DFT results

Task: estimate the r2SCAN+rVV10 result for tetragonal (P42/nmc) Hf0.5Zr0.5O2 with Sn on 6.25% of the cation sites (clamped to the polar phase's (111) plane at -2% biaxial strain, in its own lowest orientation, one quasi-random Hf15Zr15Sn2O64 cell) (remark: the tetragonal cell is distorted, and is tetragonal only on average).
Answer: mean Sn charge state from Bader partitioning, positive for electron loss 2.58 e, mean Hf charge state from Bader partitioning, positive for electron loss 2.73 e, mean Zr charge state from Bader partitioning, positive for electron loss 2.69 e and mean O charge state from Bader partitioning, positive for electron loss -1.35 e